Computed values

Boltzmann transport at a constant relaxation time (r2SCAN's bands fitted to HSE06's, with spin-orbit coupling) gives ScAs in No. 187 a p-type Nv*K* at 600 K and a carrier density of 10²⁰ cm⁻³ of 4.6. Boltzmann transport at a constant relaxation time (r2SCAN's bands fitted to HSE06's, with spin-orbit coupling) predicts that WSi2 in No. 66 has a p-type Nv*K* at 600 K and a carrier density of 10²⁰ cm⁻³ of 1.6.